Calculated properties

Al2O3 (space group R-3c), cleavage through a sheet of interstitial H in the (01-12) plane, corundum-type structure, 2.05 H per nm² or 1 per 2 primitive cells of the plane, neutral cell, cut between atomic planes 1.35 Å apart, with O outermost on both sides, with H on the relaxed surface after cleaving by DFT-r2SCAN → Bader charge on H 0.59 e, shortest H-O interatomic distance 0.983 angstrom, height h_H above the highest host surface atom 0.63 angstrom, μ(H) 0.01 μB
Ta₄N₅ (space group I4/m), H diffusing interstitially, top of the minimum-energy path for diffusion along [001], 1 N in the first coordination shell of H by DFT-r2SCAN → Bader charge on H -0.03 e, Bader atomic volume of hydrogen 2.5 Å3